Calculated properties

DFT (PBE) run on TlIn (R-3m), (10-10) surface, 6.0 Å film finished: nearest-neighbor distance averaged over all atoms = 3.147 angstrom, film thickness measured between the outermost atomic centers = 3.549 angstrom, shortest nearest-neighbor distance = 3.059 angstrom
DFT (PBE) run on tungsten molybdenum nitride WMoN (P2/m, no. 10), (110) slab, 9.9 Å film finished: nearest-neighbor distance averaged over all atoms = 2.107 angstrom, film thickness measured between the outermost atomic centers = 8.122 angstrom, shortest nearest-neighbor distance = 2.052 angstrom
DFT (PBE) run on Cu3In2AlO6 (C2/m), (100) surface, 14.3 Å film finished: nearest-neighbor distance averaged over all atoms = 1.893 angstrom, film thickness measured between the outermost atomic centers = 13.64 angstrom, shortest nearest-neighbor distance = 1.807 angstrom
PBE+D3(BJ) run on Sb4Se3Te3 (Pm), sheet, 1 layer finished: nearest-neighbor distance averaged over all atoms = 2.873 angstrom, distance between the outermost atomic planes = 7.367 angstrom, unit-cell parameter a = 4.120 angstrom, cell length b = 7.135 angstrom
DFT (PBEsol) run on orthorhombic Ni3Sn2 (100) surface, 14.1 Å film finished: nearest-neighbor distance averaged over all atoms = 2.508 angstrom, film thickness measured between the outermost atomic centers = 13.26 angstrom, shortest nearest-neighbor distance = 2.394 angstrom
DFT (PBEsol) run on tantalum nitride Ta4N5 (I4/m, no. 87), (001) slab, 4.3 Å film finished: nearest-neighbor distance averaged over all atoms = 2.096 angstrom, film thickness measured between the outermost atomic centers = 2.616 angstrom, shortest nearest-neighbor distance = 2.082 angstrom
DFT (r2SCAN) run on half-Heusler ScNiSb (110) surface, 8.5 Å film finished: nearest-neighbor distance averaged over all atoms = 2.530 angstrom, film thickness measured between the outermost atomic centers = 6.731 angstrom, shortest nearest-neighbor distance = 2.422 angstrom
DFT (PBEsol) run on Ru2Al3, (001) film, about 7 Å thick, with Co for the outermost Al finished: nearest-neighbor distance averaged over all atoms = 2.507 angstrom, distance between the outermost atomic planes = 5.279 angstrom, nearest-neighbour separation between a substitutional atom and the host film = 2.481 angstrom
DFT (PBE) run on lithium bismuth niobium oxide Li2BiNbO6 (R-3, no. 148), (11-20) slab, 10.5 Å film finished: nearest-neighbor distance averaged over all atoms = 1.956 angstrom, film thickness measured between the outermost atomic centers = 9.786 angstrom, shortest nearest-neighbor distance = 1.775 angstrom
DFT (PBE) run on titanium platinum silicide TiPtSi2 (Pmc21, no. 26), (010) slab, 4.7 Å film finished: nearest-neighbor distance averaged over all atoms = 2.466 angstrom, film thickness measured between the outermost atomic centers = 3.809 angstrom, shortest nearest-neighbor distance = 2.360 angstrom
DFT (PBEsol) run on Bi2Se (P-3m1), (10-10) surface, 3.6 Å film finished: nearest-neighbor distance averaged over all atoms = 2.792 angstrom, film thickness measured between the outermost atomic centers = 2.915 angstrom, shortest nearest-neighbor distance = 2.685 angstrom
DFT (PBEsol) run on InGaSbBi (11-20) surface (R3m, no. 160), 9.1 Å film finished: nearest-neighbor distance averaged over all atoms = 2.731 angstrom, film thickness measured between the outermost atomic centers = 7.942 angstrom, shortest nearest-neighbor distance = 2.653 angstrom
DFT (PBE) run on Bi4PO4Cl (C2/m), (010) surface, 7.8 Å film finished: nearest-neighbor distance averaged over all atoms = 2.280 angstrom, film thickness measured between the outermost atomic centers = 6.050 angstrom, shortest nearest-neighbor distance = 2.087 angstrom
DFT (PBEsol) run on potassium platinum carbide K2PtC2, (11-20)-oriented film, about 10 Å thick (on the ordered crystal's own axes), with Cs for the outermost K finished: nearest-neighbor distance averaged over all atoms = 2.070 angstrom, distance between the outermost atomic planes = 8.435 angstrom, nearest-neighbour separation between a substitutional atom and the host film = 2.964 angstrom
DFT-LDA run on tantalum niobium tungsten carbide TaNbWC3 (I4mm, no. 107), (110) slab, 8.8 Å film finished: nearest-neighbor distance averaged over all atoms = 2.098 angstrom, film thickness measured between the outermost atomic centers = 6.711 angstrom, shortest nearest-neighbor distance = 2.007 angstrom
DFT (PBEsol) run on Co, (110)-oriented film, about 9 Å thick, with Fe for the outermost Co finished: nearest-neighbor distance averaged over all atoms = 2.406 angstrom, distance between the outermost atomic planes = 7.246 angstrom, nearest-neighbour separation between a substitutional atom and the host film = 2.391 angstrom
DFT (PBE) run on InAlPAs (11-20) surface (R3m, no. 160), 10.3 Å film finished: nearest-neighbor distance averaged over all atoms = 2.459 angstrom, film thickness measured between the outermost atomic centers = 9.152 angstrom, shortest nearest-neighbor distance = 2.363 angstrom
DFT (PBEsol) run on low cristobalite (SiO2), (001) slab, 8.8 Å film finished: nearest-neighbor distance averaged over all atoms = 1.591 angstrom, film thickness measured between the outermost atomic centers = 7.851 angstrom, shortest nearest-neighbor distance = 1.520 angstrom
DFT (PBE) run on MoCu2Al intermetallic (P4/mmm, no. 123), (110) slab, 5.9 Å film finished: nearest-neighbor distance averaged over all atoms = 2.506 angstrom, film thickness measured between the outermost atomic centers = 4.440 angstrom, shortest nearest-neighbor distance = 2.430 angstrom
rev-vdW-DF2 run on CdI2-type GeI2 (P-3m1), sheet, 1 layer finished: nearest-neighbor distance averaged over all atoms = 3.018 angstrom, distance between the outermost atomic planes = 3.532 angstrom, unit-cell parameter a = 4.239 angstrom
DFT (PBE) run on Y2ScInN4 (Cm), (010) surface, 5.1 Å film finished: nearest-neighbor distance averaged over all atoms = 2.204 angstrom, film thickness measured between the outermost atomic centers = 3.456 angstrom, shortest nearest-neighbor distance = 1.985 angstrom
DFT (PBE) run on zincblende CuCl (110) surface (F-43m, no. 216), 5.7 Å film finished: nearest-neighbor distance averaged over all atoms = 2.271 angstrom, film thickness measured between the outermost atomic centers = 4.356 angstrom, shortest nearest-neighbor distance = 2.245 angstrom
DFT (PBE) run on PtAu intermetallic (P4/mmm, no. 123), (110) slab, 6.0 Å film finished: nearest-neighbor distance averaged over all atoms = 2.814 angstrom, film thickness measured between the outermost atomic centers = 4.201 angstrom, shortest nearest-neighbor distance = 2.758 angstrom
DFT (PBEsol) run on Ga2AsP (010) surface (Cm, no. 8), 5.9 Å film finished: nearest-neighbor distance averaged over all atoms = 2.357 angstrom, film thickness measured between the outermost atomic centers = 4.449 angstrom, shortest nearest-neighbor distance = 2.304 angstrom
DFT (PBEsol) run on chromium oxide CrO2, (100)-oriented film, about 9 Å thick, with Se for the outermost O finished: nearest-neighbor distance averaged over all atoms = 1.920 angstrom, distance between the outermost atomic planes = 10.00 angstrom, nearest-neighbour separation between a substitutional atom and the host film = 2.411 angstrom
DFT (PBEsol) run on Au3CuIn2 intermetallic, (110)-oriented film, about 8 Å thick, with Sn for the outermost In finished: nearest-neighbor distance averaged over all atoms = 2.768 angstrom, distance between the outermost atomic planes = 5.250 angstrom, nearest-neighbour separation between a substitutional atom and the host film = 2.734 angstrom
DFT (PBEsol) run on magnesium zinc oxide MgZnO2 (R-3m, no. 166), (11-20) slab, 7.5 Å film finished: nearest-neighbor distance averaged over all atoms = 2.037 angstrom, film thickness measured between the outermost atomic centers = 5.931 angstrom, shortest nearest-neighbor distance = 1.993 angstrom
DFT (PBEsol) run on tantalum niobium carbide TaNbC2 (P-6m2, no. 187), (11-20) slab, 6.1 Å film finished: nearest-neighbor distance averaged over all atoms = 2.099 angstrom, film thickness measured between the outermost atomic centers = 4.416 angstrom, shortest nearest-neighbor distance = 2.027 angstrom
DFT (PBE) run on MoCrAl intermetallic (I4mm, no. 107), (110) slab, 8.8 Å film (remark: doubtful) finished: nearest-neighbor distance averaged over all atoms = 2.465 angstrom, film thickness measured between the outermost atomic centers = 6.882 angstrom, shortest nearest-neighbor distance = 2.377 angstrom
DFT (PBEsol) run on SiC3 (R3m), (11-20) surface, 5.6 Å film finished: nearest-neighbor distance averaged over all atoms = 1.519 angstrom, film thickness measured between the outermost atomic centers = 4.768 angstrom, shortest nearest-neighbor distance = 1.386 angstrom
DFT (PBE) run on rutile MoO2 (100) surface, 9.3 Å film finished: nearest-neighbor distance averaged over all atoms = 1.943 angstrom, film thickness measured between the outermost atomic centers = 9.028 angstrom, shortest nearest-neighbor distance = 1.888 angstrom
DFT (PBEsol) run on magnesium oxide MgO, (110) slab, 11.9 Å film finished: nearest-neighbor distance averaged over all atoms = 2.053 angstrom, film thickness measured between the outermost atomic centers = 10.35 angstrom, shortest nearest-neighbor distance = 2.007 angstrom